a free-standing (112) film of 5 cation layers cut from tetragonal (P42/nmc) Hf0.5Zr0.5O2, indexed on a 3.6 × 3.6 × 5.2 Å cell, Hf and Zr in alternate planes, bare
functional: one-shot HSE06 on r2SCAN+rVV10 orbitals and geometries
remark: not checked against measurements; the film left that phase as it relaxed, and what it became depends on the search; the k-mesh can miss a band edge
ionization energy averaged over both surfaces: 7.12 eV
electron affinity averaged over both surfaces: 2.18 eV
calculated E_g (counting any surface states): 4.94 eV